Formula & Symmetry & Method & Remark & Mean electron effective mass [electron masses] \\
\hline
tetragonal MnHfSr$_2$O$_6$ & #87 & LDA & doubtful & 0.86 \\
rhombohedral ordered PbS$_{0.2}$Te$_{0.8}$ & #160 & SCAN & - & 0.41 \\